* Ga on Hf's site near the interface of amorphous HfO2 on amorphous InGaZnO4, 5.9 Å into the amorphous HfO2 from interface 2, at a site bonded to 7 O: TASK (remark: one site in one model; involves a charge at which the stack's own anions bond to each other; the same calculation in HSE06 missed its lab check) effective correlation energy U for defect charge q = 0 -0.72 eV